Computed values

With GGA-PBEsol, we obtain for Hf at the Σ3 (112)[1-10] symmetric tilt grain boundary in fcc Rh (one solute atom per 0.71 nm²) (remark: the same calculation in r2SCAN missed its lab check) a min E_seg vs. substitutional solute in bulk Rh (E_seg < 0: segregation favored) of -0.30 eV.